Calculations on O_N in an amorphous-SiO2 stack between TiN(001) electrodes carrying 1.7×10¹⁴ additional O per cm² (within the electrode, d = 4.2 Å from interface 2, site with 6 Ti bonds, 8.6×10¹³ cm^-2) with LAK (remark: one site in one model) yield an oxygen Bader charge of -1.47 e.
With rev-vdW-DF2 on r2SCAN+rVV10 geometries, we obtain for one Li atom on free-standing pristine monolayer 1T-PtSe2 (remark: the same calculation in r2SCAN+rVV10 missed its lab check) a −ΔE_ads at the most stable site, relative to the free atom of 2.01 eV and an E_TS − E_free atom for penetration through the sheet of -0.29 eV.
Calculations on ordered Mg0.5Cd0.5Ag in Fm-3m (r2SCAN-relaxed structure) with LAK + Boltzmann transport with a constant mean free path (remark: the same calculation in r2SCAN missed its lab check) yield an effective carrier density derived from the magnitude of the averaged Hall coefficient at 295 K of 10.3 ×10²² cm⁻³ and a Hall mobility at 295 K divided by the mean free path in nm of 0.652 cm²/Vs.
Calculations on V_O defect in amorphous In-Ga-Zn oxide, In/Ga/Zn = 1/4/1 (sample mean) with HSE06 + transition-state theory with r2SCAN prefactors (remark: a learned potential made the glass; not checked against measurements) yield an activation energy for defect diffusion (charge +2, 100–400 °C) of 1.49 eV.
Calculations on nitrogen incorporated in place of oxygen in an amorphous oxide of In, Ga and Zn in the atomic ratio 3:1:1 (relative to half a molecule each of N2 and O2, electron chemical potential at the CBM, O site with original nearest neighbours Ga at 1.85, 1.95 Å and In at 2.16 Å) with HISS (remark: a learned potential made the glass; not checked against measurements, and a related check on crystals missed; one site in one model) yield a defect formation energy E^f[X^q] for q = +1 of 4.85 eV and a defect formation energy E^f[X^q] for q = -1 of 4.38 eV.
With rev-vdW-DF2, we obtain for the band of the rock of NH2 bonded to Si (the lower in wavenumber of 2 such; one mode per cell) at the reacting site after the step N-MoF5* + N2H4 → N-MoF4(NHNH2)* + HF (earlier: MoF6 binds at N-H and loses F as HF; one surface proton had also moved) on β-Si3N4(0001) functionalized with NH2 at 6.0/nm² and NH at 6.0/nm² (1.5 nm² per periodic cell) (remark: such values missed their lab check in r2SCAN+rVV10; the product may have lower forms; less sure, as it couples to atoms that were held) a harmonic frequency ω of 754 cm^-1.
Calculations on the gas-phase dissociative electron attachment e⁻ + AlH(NH2)2 → Al(NH2)2 + H⁻ with B2GP-PLYP-D3(BJ)//ωB97X-D3(BJ) (remark: not checked against measurements) yield a thermodynamic threshold (T = 0 K) of 3.13 eV.
Calculations on the gas-phase bond fission of RhFCl2 yielding RhFCl + Cl with PBE0-D3(BJ)//ωB97X-D3(BJ) (remark: not checked against measurements) yield a bond strength (BDE, 0 K) of 2.12 eV.
Calculations on an O vacancy in amorphous In-Ga oxide (In:Ga = 1:5) (180-atom sample no. 5) with HISS (remark: a learned potential made the glass; not checked against measurements; corrected for the glass's own relaxation) yield an E_c − E(+2/0), lowest-energy site for each charge state of 0.49 eV.
With r2SCAN, we obtain for phosphorus on Sc sites in the Al3Sc(111) / Ti-terminated TiN(111) coincidence interface (area per solute 0.87 nm², supercell with 1:4 surface cells, rotation angle 0°, in-plane strains in TiN of -3.4% and -3.4%) (remark: not checked against measurements; an idealized interface, with no sites tried inside the TiN) an impurity segregation energy at the most favourable site with respect to a substitutional lattice site in bulk Al3Sc (negative = exothermic) of -2.00 eV.
With B2GP-PLYP-D3(BJ)//ωB97X-D3(BJ), we obtain for dissociative electron capture by gaseous SiCl3 to give SiCl2 + Cl⁻ (remark: not checked against measurements) a thermodynamic threshold (T = 0 K) of -0.67 eV.
With HSE06-D3(BJ)//r2SCAN+rVV10, we obtain for the reaction C6H6N* + H* → aniline at a full inhibitor layer of aniline (bound by aniline + OH* → C6H6N* + H2O; 3.6 per nm²) on native cobalt oxide, modelled as wurtzite CoO(0001) with 5.7 bridging OH/nm² (in-plane cell area 1.40 nm²) (remark: r2SCAN+rVV10 missed its lab check on layers' densities and losses; other bonds change too) a reaction energy ΔE, products fully separated of 2.31 eV and a desorption energy of the gaseous by-product of 1.57 eV.
Calculations on a substitutional Se impurity at the O site (Se_O) in alpha-Al2O3 (N↑ − N↓ equivalent to 1 μB at q = +1 and 0 μB at q = 0) with HSE06 (remark: one charge is never the lowest (negative U); such barriers missed their lab check, and real ones can be far lower) yield a classical barrier for hole capture at charge state 0 (configuration-coordinate diagram) of 0.38 eV and a Marcus hole-capture barrier, q = 0 of 0.29 eV.
Calculations on NH2NH adsorbed on Ir(111) with r2SCAN+rVV10//rev-vdW-DF2 (remark: the same calculation in rev-vdW-DF2 missed its lab check) yield an energy of formation from NH3(g) and H2(g) of 0.27 eV.
With RPBE, we obtain for atomic O adsorbed on Pt(111), with a quarter layer of O in fcc hollows (2×2) (coverage 0.94 per nm²) (remark: not checked against measurements) an electronic adsorption energy ΔE_ads, exothermic negative of -3.24 eV and an E(adsorbate/surface) − E(surface) − ½E(O2) of -0.34 eV.
With transition-state theory on HSE06-D3(BJ)//r2SCAN+rVV10, we obtain for the reaction Ru(C6H6)(chd) → C12H13Ru* + H* (by C-H scission, and then H2O leaves to the gas, taking the surface's OH with it; Ru(C6H6)(chd) = (benzene)(1,3-cyclohexadiene)ruthenium) on Cu2O(100) with 5.6 bridging OH per nm² (a model of copper's native oxide) (1.43 nm² cell, gas at 10 Pa) (remark: not checked against measurements) a −k_B d ln k_des/d(1/T) of the gaseous product at 250 °C of 0.53 eV and a log10 of the first-order rate constant for desorption of the gaseous product in s⁻¹ at 250 °C of 10.5.
Calculations on Sb in place of one Si atom 3.2 Å below the Si-terminated Mo3Si(110) surface with RPBE on rescaled rev-vdW-DF2 geometries (remark: the same calculation in rev-vdW-DF2 missed its lab check on pure metals) yield a reaction energy of Sb-for-Si substitution by SbH3 gas, with 3/2 H2(g) and solid Si as by-products of 0.89 eV.
With LC-ωPBE-D3(BJ)/SMD//B3LYP-D4, we obtain for Si-O bond breaking on silicon (modeled by the cluster SiH(SiH3)2-OH) by an aqueous H3PO4 etchant (microsolvated by 3 additional H2O, c(etchant) = 1 mol/L, direct path without an adduct) (remark: this method missed its lab check) a ΔG(separated reactants → reactant complex) at 25 °C of 28.3 kJ mol⁻¹, a free-energy barrier from the separated reactants for forming one Si–O bond and cleaving another Si–O bond with 3 hydrogen transfers at 25 °C of 54.0 kJ mol⁻¹ and a free energy of the product complex with respect to the isolated reactants at 25 °C of 10.2 kJ mol⁻¹.
With r2SCAN, we obtain for the H interstitial adjacent to a substitutional Se dopant (H_i–Se_Si) in Si (charge +1, C3v symmetry, atom: the defect's H, with 1 Si as neighbours) an on-site force constant along the stiffest axis (all other atoms fixed) of 13.9 eV/Å², an on-site IFC (intermediate axis, other atoms fixed) of 2.34 eV/Å², a minimum principal value of the onsite force-constant tensor Φ_ii (all other atoms clamped) of 2.28 eV/Å² and a ΔZPE (H − D, harmonic approximation) of 63 meV.
Calculations on the reaction Rh(CH2CHCH2)(CO)2(g) + 3 (CH3)2NNH2(g) → Rh(s) + 3 CH3NCH2(g) + 3 HCN(g) + 2 CO(g) + 11/2 H2(g) with ωB97M-V with measured sublimation enthalpies (remark: this method missed its lab check) yield a ΔH_298K for the reaction of 4.01 eV.
With r2SCAN+rVV10, we obtain for C interstitial impurity inside a free-standing octahedral (1T) SnS2 monolayer (remark: depends on the cell's size; the same atoms are lower as another defect; such values missed their lab check) a charge-state transition level (0/+1) referenced to the VBM of 1.40 eV, a donor ionization energy (0/+1) of 0.56 eV, a Fermi-level position of the +1/0 charge-state transition, with the vacuum level as zero of -5.72 eV, an acceptor ionization energy (-1/0) of 2.09 eV, a charge-state transition level (-1/0) under the CBM of -0.13 eV and a Fermi-level position of the 0/-1 charge-state transition, with the vacuum level as zero of -5.03 eV.
With HSE06-D3(BJ)//r2SCAN+rVV10, we obtain for the reaction CH3* + H* → CH4(g) (recombinative desorption) at two neighbouring atoms of a step's edge (Ge-CH3 and Ge-H) on stepped silicon (001)-(2×1) surface, nonrebonded SB edge structure, all other surface sites capped by H (in-plane supercell area 4.73 nm²) (remark: not checked against measurements; a state with two lone dangling bonds may have a lower, spin-polarized form; its electronic state is in doubt) an E_rxn to fully separated products of 1.34 eV, a ΔE_rxn (adsorbed products, before desorption) of 1.16 eV and a desorption energy of the gaseous product of 0.18 eV.
With DD-RSH-CAM, we obtain for the K interstitial (K_i) in GaN a minimum K–N interatomic distance in charge state +1 of 2.23 Å.
With HSE06, we obtain for an O vacancy near the monoclinic-HfO2(001)/amorphous-SiO2 interface (d = 3.5 Å from interface 2 into the monoclinic HfO2 layer, site with 3 Hf nearest neighbours) (remark: one site in one model) a M_tot (spin) for charge state -1 of 1 μ_B, a minimum Hf–Hf distance across the vacancy (q = -1) of 3.11 Å and a highest Hirshfeld atomic spin density, on Hf, q = -1 of 0.36 μ_B.
With LAK + Boltzmann transport with a constant mean free path, we obtain for ZrRuSi in P-62m (r2SCAN-relaxed structure) (remark: the same calculation in r2SCAN missed its lab check; so anisotropic that a polycrystal's value can lie far from the mean) an initial slope dρ_H/dB of the ordinary Hall resistivity for B ∥ a at 295 K (negative if electron-like) of -3.29 ×10⁻¹⁰ m³/C, a 295 K low-field ordinary Hall coefficient (B along c, electrons negative, holes positive) of -3.75 ×10⁻¹⁰ m³/C and a directional mean of the ordinary Hall coefficient for ω_cτ ≪ 1 at 295 K (R_H < 0 for electrons) of -3.44 ×10⁻¹⁰ m³/C.
With ωB97M-V//ωB97X-D3(BJ), we obtain for the gas-phase bond fission of PH2I yielding PH2 + I (remark: not checked against measurements) a bond strength (BDE, 0 K) of 2.10 eV.
With HSE06, we obtain for interstitial oxygen in an a-HfO2 stack contacted on both sides by TiN(001) electrodes (1.7 angstrom from the electrode's outer atomic plane at interface no. 1, 8.6×10¹³ per square centimetre) (remark: one site in one model; the defect moves or rebonds away from this site; includes a wider rearrangement of the stack; not checked against measurements) a formation energy at the Fermi energy of the electrode, using the O2 molecule as the chemical potential reference of -3.99 eV.
With ωB97M(2)//PBE0-D3(BJ), we obtain for the gas-phase reaction [Mo(OH)5]2 → 2 Mo(OH)5 (remark: not checked against measurements; a ground state's spin is unsure) a dissociation enthalpy at 298 K of 87.6 kJ mol⁻¹.
Calculations on the C interstitial (C_i) in InP with r2SCAN+rVV10 (remark: the spin is unsure; a lower state may be missing) yield an unpaired electron count at charge +2 of 0.0, an unpaired electron count at charge +1 of 1 and an unpaired electron count at charge 0 of 2.
With optB88-vdW//rev-vdW-DF2, we obtain for CoP3 in Im-3 (remark: not checked against measurements) a formation free energy at 200 °C with harmonic phonons, referenced to solid Co and black phosphorus of -0.464 eV atom⁻¹, a formation free energy at 300 °C with harmonic phonons, referenced to solid Co and black phosphorus of -0.456 eV atom⁻¹ and a formation free energy at 400 °C with harmonic phonons, referenced to solid Co and black phosphorus of -0.449 eV atom⁻¹.
Calculations on HfO2:Ni (Pca2₁, 3.12% cation-site substitution, 1.56% of O sites vacant for charge balance) (at zero stress, single quasirandom Hf31NiO63 supercell without domain walls, tensor axes: 1 long axis, 3 along P (P = 0 in fluorite)) with r2SCAN (remark: not checked against measurements) yield a second-order elastic constant C11 of 365 GPa, a second-order elastic constant C22 of 398 GPa, a second-order elastic constant C33 of 400 GPa, a second-order elastic constant C23 of 130 GPa, a second-order elastic constant C13 of 108 GPa and a second-order elastic constant C12 of 139 GPa.
Calculations on gaseous [NbCl5]2 (name: niobium pentachloride dimer) with binary-encounter-Bethe (BEB) theory on Hartree-Fock orbitals with an ωB97M-V threshold (remark: not checked against measurements; Hartree-Fock's electronic state may differ from DFT's) yield a total electron-impact ionization cross section at 12 eV of 0.350 Å², a total electron-impact ionization cross section at 15 eV of 3.09 Å², a total electron-impact ionization cross section at 20 eV of 11.9 Å², a total electron-impact ionization cross section at 30 eV of 24.0 Å², a total electron-impact ionization cross section at 50 eV of 33.9 Å² and a total electron-impact ionization cross section at 70 eV of 36.0 Å².